Relaxed structures from a DFT study of ZrI adsorbed on Al-terminated D023-ZrAl3(110)

They can include metastable forms and reference structures, such as a clean host or a free molecule. Learned potentials proposed many of the starting structures, and made any amorphous part.

A slab (Al66IZr19), relaxed in rev-vdW-DF2 with the first 48 atoms held:
86
Lattice="12.1265 0 0 -0.2084 12.1247 0 0 0 25" pbc="T T F"
Al 6.063 0 6
Al 0.993 1.01 6
Al 8.05 2.021 6
Al 2.979 3.031 6
Al 10.036 4.042 6
Al 4.966 5.052 6
Al -0.104 6.062 6
Al 6.952 7.073 6
Al 1.882 8.083 6
Al 8.938 9.094 6
Al 3.869 10.104 6
Al 10.925 11.114 6
Al 3.529 0.505 7.417
Zr 10.662 1.439 7.417
Zr 5.437 2.602 7.417
Al 0.444 3.537 7.417
Al 7.502 4.546 7.417
Zr 2.508 5.481 7.417
Zr 9.41 6.644 7.417
Al 4.416 7.579 7.417
Al 11.474 8.588 7.417
Zr 6.481 9.523 7.417
Zr 1.256 10.685 7.417
Al 8.389 11.62 7.417
Al 6.063 0 8.834
Al 0.993 1.01 8.834
Al 8.05 2.021 8.834
Al 2.979 3.031 8.834
Al 10.036 4.042 8.834
Al 4.966 5.052 8.834
Al -0.104 6.062 8.834
Al 6.952 7.073 8.834
Al 1.882 8.083 8.834
Al 8.938 9.094 8.834
Al 3.869 10.104 8.834
Al 10.925 11.114 8.834
Zr 3.451 0.581 10.25
Al 10.584 1.516 10.25
Al 5.515 2.525 10.25
Zr 0.522 3.46 10.25
Zr 7.423 4.623 10.25
Al 2.43 5.558 10.25
Al 9.488 6.567 10.25
Zr 4.495 7.502 10.25
Zr 11.396 8.665 10.25
Al 6.403 9.599 10.25
Al 1.334 10.608 10.25
Zr 8.467 11.543 10.25
Al 8.053 2.017 11.588
Al 10.041 4.045 11.58
Al -0.102 6.048 11.637
Al 1.897 8.082 11.637
Al 3.866 10.099 11.58
Al 5.859 12.121 11.588
Al 1.005 1.015 11.718
Al 2.964 3.017 11.723
Al 4.98 5.069 11.723
Al 6.949 7.061 11.718
Al 8.945 9.103 11.721
Al 10.916 11.109 11.72
Zr 2.506 5.484 13.045
Al 11.472 8.591 13.024
Zr 10.662 1.432 13.06
Zr 5.447 2.593 13.051
Zr 9.431 6.647 13.085
Zr 6.49 9.523 13.06
Zr 1.255 10.666 13.084
Al 3.456 0.57 13.434
Al 0.484 3.507 13.401
Al 7.435 4.619 13.434
Al 4.45 7.538 13.401
Al 8.471 11.54 13.409
Al 6.071 0.003 14.239
Al 8.047 2.014 14.24
Al 10.023 4.025 14.228
Al 3.887 10.117 14.227
Al 12.017 6.073 14.356
Al 1.874 8.089 14.355
Al 0.981 1.055 14.546
Al 2.961 3.029 14.533
Al 4.969 5.071 14.533
Al 6.91 7.086 14.547
Al 8.945 9.08 14.66
Al 10.939 11.111 14.658
Zr 11.517 8.553 15.777
I 11.722 8.325 18.492

A slab (Al66IZr19), relaxed in rev-vdW-DF2 with the first 48 atoms held:
86
Lattice="12.1265 0 0 -0.2084 12.1247 0 0 0 25" pbc="T T F"
Al 6.063 0 6
Al 0.993 1.01 6
Al 8.05 2.021 6
Al 2.979 3.031 6
Al 10.036 4.042 6
Al 4.966 5.052 6
Al -0.104 6.062 6
Al 6.952 7.073 6
Al 1.882 8.083 6
Al 8.938 9.094 6
Al 3.869 10.104 6
Al 10.925 11.114 6
Al 3.529 0.505 7.417
Zr 10.662 1.439 7.417
Zr 5.437 2.602 7.417
Al 0.444 3.537 7.417
Al 7.502 4.546 7.417
Zr 2.508 5.481 7.417
Zr 9.41 6.644 7.417
Al 4.416 7.579 7.417
Al 11.474 8.588 7.417
Zr 6.481 9.523 7.417
Zr 1.256 10.685 7.417
Al 8.389 11.62 7.417
Al 6.063 0 8.834
Al 0.993 1.01 8.834
Al 8.05 2.021 8.834
Al 2.979 3.031 8.834
Al 10.036 4.042 8.834
Al 4.966 5.052 8.834
Al -0.104 6.062 8.834
Al 6.952 7.073 8.834
Al 1.882 8.083 8.834
Al 8.938 9.094 8.834
Al 3.869 10.104 8.834
Al 10.925 11.114 8.834
Zr 3.451 0.581 10.25
Al 10.584 1.516 10.25
Al 5.515 2.525 10.25
Zr 0.522 3.46 10.25
Zr 7.423 4.623 10.25
Al 2.43 5.558 10.25
Al 9.488 6.567 10.25
Zr 4.495 7.502 10.25
Zr 11.396 8.665 10.25
Al 6.403 9.599 10.25
Al 1.334 10.608 10.25
Zr 8.467 11.543 10.25
Al 8.058 2.025 11.633
Al 10.034 4.047 11.576
Al -0.101 6.069 11.584
Al 1.88 8.083 11.583
Al 3.866 10.103 11.569
Al 5.857 12.111 11.592
Al 1.002 1.018 11.708
Al 2.946 3.018 11.743
Al 4.986 5.088 11.739
Al 6.941 7.069 11.71
Al 8.951 9.113 11.726
Al 10.912 11.105 11.724
Zr 5.453 2.566 12.976
Zr 2.501 5.499 13.04
Zr 10.674 1.458 13.058
Zr 9.416 6.637 13.054
Zr 6.467 9.543 13.057
Zr 1.267 10.679 13.052
Al 3.488 0.539 13.331
Al 0.55 3.467 13.432
Al 7.42 4.593 13.42
Al 4.485 7.515 13.366
Al 11.406 8.658 13.423
Al 8.441 11.58 13.413
Al 10.075 4.061 14.232
Al -0.091 6.068 14.234
Al 1.887 8.081 14.236
Al 3.858 10.083 14.221
Al 5.848 12.115 14.341
Al 8.157 2.02 14.376
Al 1.036 1.018 14.539
Al 6.953 7.081 14.532
Al 10.913 11.114 14.549
Al 3.064 3.022 14.634
Al 4.921 5.126 14.641
Al 8.944 9.12 14.552
Zr 5.797 2.655 15.803
I 5.432 0.264 17.267
